DFT results

| Formula | Case | Functional | Remark | Result |
|---|---|---|---|---|
| SiH2(NEt2)2 adsorbed on bare AlN(10-10) | not dissociated, surface concentration 0.59E14 cm-2 | HSE06-D3//r2SCAN+rVV10 | not checked against measurements; partly dissociated, with a bond stretched by over 18% | adsorption energy (negative if bound) -4.94 eV |
| HF adsorbed on Cl-terminated Si(111), with one Cl on each top Si atom | not dissociated, surface concentration 0.87E14 cm-2 | CCSD(T)-corrected RPA+rSE//r2SCAN+rVV10 | not checked against measurements | adsorption energy (negative if bound) -0.12 eV |
| adsorbed H2O on amorphous Ta2O5 at an OH coverage of 4.7 groups per nm² | not dissociated, surface concentration 0.79E14 cm-2 | RPBE-D3//r2SCAN+rVV10 | not checked against measurements; one small patch, and a learned potential made the glass; the surface is metastable, as it has a lower form | adsorption energy (negative if bound) -0.65 eV |
| Ru(chd)(CO)3 adsorbed on Ru(0001) precovered with 7.5 H per nm² | 1.59 nm² cell, chd: 1,3-cyclohexadiene | RPBE//rev-vdW-DF2 | the same calculation in rev-vdW-DF2 missed its lab check on clean surfaces | adsorption energy (negative if bound) -0.90 eV; change in adsorption energy from the clean surface (positive if weaker) 0.30 eV |
| GaMe3 adsorbed on dried amorphous SiO2, with strained, exposed Si and 1.4 free OH per nm² | not dissociated, surface concentration 0.69E14 cm-2 | rev-vdW-DF2//r2SCAN+rVV10 | the same calculation in r2SCAN+rVV10 missed its lab check; one small patch, and a learned potential made the glass; the surface is metastable, as it has a lower form; at best metastable, as a reacted form is lower in r2SCAN+rVV10 | adsorption energy (negative if bound) -0.59 eV |
| W(110) with adsorbed COS and no other surface species or termination layer | not dissociated, surface concentration 0.88E14 cm-2 | r2SCAN+rVV10 | this method missed its lab check; at best metastable, as a reacted form is lower in r2SCAN+rVV10 | adsorption energy (negative if bound) -3.15 eV |
| CH3I adsorbed on Si-terminated TiSi(210) (axes b < c < a) | - | RPBE//rev-vdW-DF2 | the same calculation in rev-vdW-DF2 missed its lab check | adsorption energy (negative if bound) -0.32 eV; formation energy (against CH4(g), HI(g) and H2(g)) 0.41 eV |
| HF on chlorine-terminated monoclinic HfO2(-111) with terminal and bridging Cl densities of 2.3 and 6.9 per nm² | not dissociated, surface concentration 0.76E14 cm-2 | ωB97M-V//r2SCAN+rVV10 | not checked against measurements; at best metastable, as a reacted form is lower in r2SCAN+rVV10 | adsorption energy (negative if bound) -0.34 eV |
| AlH(CH3)Cl adsorbed on Al/Ni-terminated NiAl(110) | - | optB88-vdW//rev-vdW-DF2 | the same calculation in rev-vdW-DF2 missed its lab check | adsorption energy (negative if bound) -1.87 eV; formation energy (against Al(s), CH4(g), HCl(g) and H2(g)) -2.11 eV |
| Al(N(CH3)2)2Cl adsorbed on Al/Sc-terminated Al3Sc(111) | - | optB88-vdW//rev-vdW-DF2 | the same calculation in rev-vdW-DF2 missed its lab check | adsorption energy (negative if bound) -2.22 eV; formation energy (against Al(s), CH4(g), NH3(g), HCl(g) and H2(g)) -0.36 eV |
| Ti(OiPr)4 adsorbed on TiN(111), with a full layer of O in the places of the next N, and H on one O in three | not dissociated, surface concentration 0.62E14 cm-2 | vdW-DF2 | not checked against measurements; an idealized termination | adsorption energy (negative if bound) -1.49 eV |
| N2H4 adsorbed on Mo(110) precovered with 5.3 Cl per nm² | 1.12 nm² cell | RPBE//rev-vdW-DF2 | the same calculation in rev-vdW-DF2 missed its lab check on clean surfaces | adsorption energy (negative if bound) -0.38 eV; change in adsorption energy from the clean surface (positive if weaker) 0.53 eV |
| acetic acid adsorbed on fluorinated rutile TiO2(110), with 5.2 terminal F and 5.2 bridging F per nm² | not dissociated, surface concentration 0.87E14 cm-2 | r2SCAN+rVV10 | not checked against measurements; depends on the slab's thickness; the surface is metastable, as it has a lower form | adsorption energy (negative if bound) -0.60 eV |
| SiMe4 adsorbed on fluorinated monoclinic ZrO2(-111), with 18.0 F per nm² | coverage 0.75 per nm², intact | HSE06-D3//r2SCAN+rVV10 | not checked against measurements; the surface is metastable, as it has a lower form | adsorption energy (negative if bound) -0.52 eV |
| atomic Cl adsorbed on bare In0.5Ga0.5As(110) | coverage 0.69 per nm² | HSE06-D3//r2SCAN+rVV10 | the same calculation in r2SCAN+rVV10 missed its lab check; the alloy is an ordered stand-in | adsorption energy (negative if bound) -2.61 eV; adsorption energy (against half a free Cl2 molecule) -1.29 eV |
| Cu(Me-amd) adsorbed on Cu(111) | Me-amd: N,N'-dimethylacetamidinate | r2SCAN+rVV10//rev-vdW-DF2 | the same calculation in rev-vdW-DF2 missed its lab check | adsorption energy (negative if bound) -3.62 eV; formation energy (against Cu(s), CH4(g), NH3(g) and H2(g)) 4.89 eV |
| phenol adsorbed on bare α-Al2O3(0001) | not dissociated, surface concentration 0.73E14 cm-2 | rev-vdW-DF2//r2SCAN+rVV10 | - | adsorption energy (negative if bound) -1.54 eV |
| CH3F/Al3Ti(110) (Al-terminated) | - | RPBE//rev-vdW-DF2 | the same calculation in rev-vdW-DF2 missed its lab check | adsorption energy (negative if bound) 0.07 eV; formation energy (against CH4(g), HF(g) and H2(g)) 1.28 eV |
| atomic Cl adsorbed on amorphous Si3N4 with 4.3 F and 4.3 NH per nm² | areal density of adsorbates: 0.86 nm⁻² | rev-vdW-DF2//r2SCAN+rVV10 | not checked against measurements; one small patch, and a learned potential made the glass; the surface is metastable, as it has a lower form; a bond of the surface opens | adsorption energy (negative if bound) -2.28 eV; adsorption energy (against half a free Cl2 molecule) -0.86 eV |
| N(CH3)3 adsorbed on Ni-terminated δ-Ni2Si(100) (axes b < a < c) | - | optB88-vdW//rev-vdW-DF2 | the same calculation in rev-vdW-DF2 missed its lab check | adsorption energy (negative if bound) -1.57 eV; formation energy (against CH4(g), NH3(g) and H2(g)) 1.04 eV |
| SiH2F2 adsorbed on Si-terminated hexagonal MoSi2(10-11) | - | RPBE//rev-vdW-DF2 | the same calculation in rev-vdW-DF2 missed its lab check | adsorption energy (negative if bound) 0.08 eV; formation energy (against HF(g), SiH4(g) and H2(g)) -2.14 eV |
| HF adsorbed on GaN(10-10), with one NH2 on each top Ga and one H on each top N | coverage 1.01 per nm², intact | RPBE-D3//r2SCAN+rVV10 | not checked against measurements; at best metastable, as a reacted form is lower in r2SCAN+rVV10 | adsorption energy (negative if bound) -0.55 eV |
| Co(0001) with adsorbed HfBr4 and no other surface species or termination layer | not dissociated, surface concentration 1.19E14 cm-2 | rev-vdW-DF2 | the same calculation in r2SCAN+rVV10 missed its lab check | adsorption energy (negative if bound) -2.61 eV |
| SiCl4 adsorbed on bare InP(110) | coverage 0.68 per nm², intact | RPBE-D3//r2SCAN+rVV10 | the same calculation in r2SCAN+rVV10 missed its lab check; at best metastable, as a reacted form is lower in r2SCAN+rVV10 | adsorption energy (negative if bound) -0.39 eV |
| hexafluoroacetylacetone (enol) adsorbed on 4H-SiC(0001), with one H on each top Si atom | not dissociated, surface concentration 1.02E14 cm-2 | rev-vdW-DF2//r2SCAN+rVV10 | not checked against measurements | adsorption energy (negative if bound) -0.39 eV |
| EtSH adsorbed on bare Si0.5Ge0.5(100), with buckled dimers (p(2×2)) | not dissociated, surface concentration 0.82E14 cm-2 | HSE06-D3//r2SCAN+rVV10 | the same calculation in r2SCAN+rVV10 missed its lab check; one random arrangement of the alloy | adsorption energy (negative if bound) -1.49 eV |
| SiI3N(CH3)2/NbSi2(10-12) (Si-terminated) | - | RPBE//rev-vdW-DF2 | the same calculation in rev-vdW-DF2 missed its lab check | adsorption energy (negative if bound) 0.55 eV; formation energy (against CH4(g), NH3(g), SiH4(g), HI(g) and H2(g)) 0.76 eV |
| MgCp2 adsorbed on fluorinated wurtzite ZnO(10-10), with 11.9 F per nm² | not dissociated, surface concentration 0.75E14 cm-2 | rev-vdW-DF2//r2SCAN+rVV10 | not checked against measurements; partly dissociated, with a bond stretched by over 18%; the gap nearly closes, so it's sensitive to the cell and method; the surface is metastable, as it has a lower form; a bond of the surface opens | adsorption energy (negative if bound) -1.52 eV |
| HCOOH on clean Cu2O(111) | not dissociated, surface concentration 0.81E14 cm-2 | RPBE-D3//r2SCAN+rVV10 | partly dissociated, with a bond stretched by over 18% | adsorption energy (negative if bound) -1.33 eV |
| O-precovered Rh(111) (9.9 O per nm²) with adsorbed RhCl(CO)2 | supercell area of 1.01 nm² | RPBE//rev-vdW-DF2 | the same calculation in rev-vdW-DF2 missed its lab check on clean surfaces; the layer rearranges into a higher form than its reference, and a lower one may exist; the search may have missed a lower arrangement of the layer | adsorption energy (negative if bound) -0.43 eV; change in adsorption energy from the clean surface (positive if weaker) 1.49 eV |
| Al(CH3CH(CH2)CH3)2(Me-amd) adsorbed on Al-terminated θ-CuAl2(001) | Me-amd: N,N'-dimethylacetamidinate | optB88-vdW//rev-vdW-DF2 | the same calculation in rev-vdW-DF2 missed its lab check | adsorption energy (negative if bound) -2.11 eV; formation energy (against Al(s), CH4(g), NH3(g) and H2(g)) 5.98 eV |
| Hf(NEtMe)4 adsorbed on Ge(100)-(2×1), with one H on each dimer atom | not dissociated, surface concentration 0.39E14 cm-2 | ωB97M-V//r2SCAN+rVV10 | not checked against measurements | adsorption energy (negative if bound) -0.93 eV |